Simulation summary

Q: What does GGA-PBEsol give for Zr4Ti4CuAg3 (space group Cm) (-1.5% (010) biaxial strain)?
A: The N(E) within ~0.4 eV of E_F is 0.842 states/eV per atom, the elastic strain energy is 4.089 meV/atom and the ⟨σ_∥⟩ (tension positive) is -2.411 GPa.